First-principles data

TiAl (P4/mmm, tetragonal), one S atom captured by the Al monovacancy, 8 Ti and 4 Al around the sulfur atom | r2SCAN (remark: run without spin, though r2SCAN would give the crystal moments) | ħω_min of the three S normal modes (frozen host) 15 meV | ħω_2 of S in the frozen host (ω$_{1}$ ≤ ω$_{2}$ ≤ ω$_{3}$) 15 meV | vibrational quantum hν of S in a rigid host (stiffest of three modes) 15 meV
CuAl$_{2}$ (I4/mcm, tetragonal), sulfur interstitial migration, S adjacent to 4 Al and 2 Cu at the highest saddle of the three-dimensional diffusion path, with host Al shifted out of lattice positions | r2SCAN | lower vibrational energy ħω of S perpendicular to the migration path (host atoms fixed) 29 meV | ħω of S (stiffer of two modes perpendicular to the path, fixed host) 49 meV